Calculated properties

Within r²SCAN, MoAl2 (space group Cmmm) (remark: without LO-TO splitting) is found to have a maximum zone-center phonon frequency (no LO-TO splitting) of 416 cm-1.